| Compound | System | Method | Remark | Core-level Zn 2p binding-energy shift (relative to its element's mean in the defect-free film) [eV] |
|---|---|---|---|---|
| amorphous InGaZnO4 (a-InGaZnO4) | Zn atom (with a share of the trapped electrons; neighbours O at 1.94, 2.03 and 2.13 Å; nearest metal Zn at 2.48 Å; 6.02 Å from the defect) at interstitial H (charge -1; as a hydroxyl; nearest metals Zn at 2.3 Å, In at 2.4 Å, Zn at 2.4 Å, Zn at 2.5 Å and Zn at 2.8 Å) | HSE06 ΔSCF on r2SCAN geometries | not checked against measurements; a learned potential made the glass; it may ionize in a larger cell; metals trap two of the electrons, and in HSE06 such forms are almost never as stable as charge +1; includes a lasting rearrangement of the glass; without the cell's charged background, about 0.2 eV higher per unit of positive charge | -1.06 |